formula	case	functional	remark	result
amorphous-phase InGaZnO4	O atom (bonded to 1 In, 1 Ga and 2 Zn; 2.93 Å from the defect) at interstitial H (charge -1; as H on metal; nearest metals Ga at 1.7 Å, Zn at 1.8 Å, Ga at 2.9 Å, Zn at 2.9 Å and Ga at 3.2 Å)	LAK on r2SCAN geometries	such values missed their lab check; a learned potential made the glass; usually not the lowest form at this charge	electric quadrupole coupling constant C_Q of the O-17 nucleus 2.84 MHz
amorphous phase of In-Ga-Zn-O with 3:1:2 cation stoichiometry	O atom (bonded to 2 In and 2 Zn; 3.05 Å from the defect) at interstitial H (charge -1; as a hydroxyl; nearest metals Ga at 2.5 Å, In at 2.8 Å, Zn at 2.8 Å, Zn at 3.2 Å and Ga at 3.3 Å)	DFT-r2SCAN	such values missed their lab check; a learned potential made the glass; it may ionize in a larger cell; metals trap two of the electrons, and in HSE06 such forms are almost never as stable as charge +1	electric quadrupole coupling constant C_Q of the O-17 nucleus -2.16 MHz; η_Q 0.22